DFT results

r2SCAN predicts that the (101) surface of Au4Cu [I4/mmm] (11.3 Å film) has a nearest-neighbor distance averaged over all atoms of 2.712 Å, a height difference between the highest and lowest nuclei in the film of 10.68 Å and a minimum atomic pair distance r_min of 2.595 Å.

DSH gives nitrogen substituting for oxygen (NO) (site 3 of 4) in BaGa₄O₇ [No. 15] (1 in 14) a calculated widest band gap in the vicinity of the Fermi level of 5.058 eV, a calculated E_LUMO − E_HOMO of 5.058 eV, a total magnetization of the cell of 1 μ_B and a maximum spin magnetic moment on a single atom of 0.704 μ_B.

PBEsol gives yttrium substituting for magnesium (YMg) in MgCN₂ [No. 166] (1 in 16) a length of lattice vector a of 3.275 Å, a c lattice constant of 14.25 Å, an average nearest-neighbor distance at the 6-coordinate dopant site of 2.326 Å and a volume change per atom of 1.554 %.

HSE06+D3(BJ) predicts that HfZrTaS₆ [No. 8] has a density of states N(E) averaged over approximately E_F ± 0.2 eV of 0.212 states/eV per atom.

HSE06 gives the (110) face of TaNi₂Al₃ [No. 123] (6.1 Å film) a density of states N(E) averaged over approximately E_F ± 0.2 eV of 0.494 states/eV per atom.

PBEsol+DMFT gives Ti₂V₆C₄AsP₃ [No. 8] a largest lasting magnetic moment of any d shell in the paramagnetic regime of 0.128 μ_B, a maximum equal-time d-shell moment of 1.780 μ_B and an effective mass enhancement of 1.176.

LDA predicts that PbMn₂Cl₆ [No. 162] has a maximum spin magnetic moment on a single atom of 4.768 μ_B.

PBEsol predicts that VPd₆Cu₅ [No. 65] has a lowest Γ-point phonon frequency excluding acoustic modes (imaginary reported as negative) of 95.87 cm^-1.

optB88-vdW gives the (110) face of MgTi₂Nb [No. 123] (11.7 Å film) an electron work function of 4.37 eV.

BEEF-vdW predicts that BaSrMg₁₂Zn₈ [No. 187] (remark: doubtful) has a density of states N(E) averaged over approximately E_F ± 0.4 eV of 0.400 states/eV per atom.

BEEF-vdW gives neutral iron on the palladium site (FePd) (next to 4 Fe and 8 Pd) in FePd₇ [No. 139] (32-atom cell, Fe-rich) (remark: doubtful: it includes the strain energy of another functional's geometry) a formation energy E_f of -0.50 eV.

r2SCAN gives Fe₃Co₄NiB₄ [No. 8] a density of states N(E) averaged over approximately E_F ± 0.4 eV of 0.540 states/eV per atom, a degree of spin polarisation around E_F of -54.83 % and a maximum spin magnetic moment on a single atom of 2.679 μ_B.